BeSnP2 (space group I-42d) was studied in DFT (PBEsol), where its polycrystalline shear modulus in the Voigt-Reuss-Hill approximation equals 51.32 GPa, its E_VRH equals 126.3 GPa, its C11 equals 127.0 GPa, its C12 equals 54.85 GPa and its C13 equals 52.95 GPa.
Within vdW-DF3-opt1, V3Ni2 (space group I4/mmm, tetragonal) (uniaxially strained by +1% along [001]) is found to have a theoretical E_gap of 0.00 eV.
Within DFT (PBEsol), PbSi6C7 (space group I-4m2, tetragonal) is found to have a lowest optical-branch frequency at the BZ center (negative for an imaginary mode) of 87.13 cm-1.
Within r2SCAN-L, TiNbZn2 (space group P4/mmm, tetragonal) is found to have a density of states within about 0.2 eV of the Fermi energy of 0.664 states/eV per atom and an avg. Fermi velocity v_F of 4.001 10⁵ m/s.
Within DFT (PBEsol), PbH2CdO2Cl2 (space group P3m1, trigonal) is found to have a Debye temperature from elastic constants of 194.1 K.
Nb2MoAl (space group P4_2/mmc, tetragonal) was studied in PET-OMAD-S (machine-learned potential), where its K_0 equals 165 GPa.
VAgZn2 (space group P4/mmm) was studied in r2SCAN meta-GGA, where its density of states within about 0.2 eV of the Fermi energy equals 0.516 states/eV per atom, its avg. Fermi velocity v_F equals 4.448 10⁵ m/s, its directionally averaged bare plasma frequency equals 4.714 eV, its ħω_p,ab equals 4.982 eV, its intraband plasma energy for polarisation parallel to the c axis equals 4.126 eV and its product of resistivity and electron mean free path, averaged over directions equals 12.41 10⁻¹⁶ Ω m².
MgAuZn2Se4 (space group I-42m) was studied in DFT (PBEsol), where its E_form equals -0.53 eV/atom.
Within HSE06 hybrid DFT, MgCu4P2 (space group P42/mnm) (-2.4% biaxial strain in the (001) plane, other dimensions held) is found to have a density of states within about 0.4 eV of the Fermi energy of 0.081 states/eV per atom, an E(ε) − E(0) of 12.25 meV per atom and an average in-plane stress (tensile positive) of -6.293 GPa.
MgY2ScN (space group P4/mmm) was studied in HSE12s, where its volume per atom equals 21.5 Å^3/atom.
Within HSE06 hybrid DFT, WPd2Ag (space group P4/mmm, tetragonal) (under biaxial strain of +1.5% in the (001) plane, other dimensions fixed) is found to have a lowest optical-branch frequency at the BZ center (negative for an imaginary mode) of 84.17 cm-1.
Within DFT (PBEsol), Al5C3N (space group P6_3mc, hexagonal) (under biaxial strain of +2% in the (0001) plane, other dimensions fixed) is found to have an E(ε) − E(0) of 12.15 meV per atom and an average in-plane stress (tensile positive) of 8.212 GPa.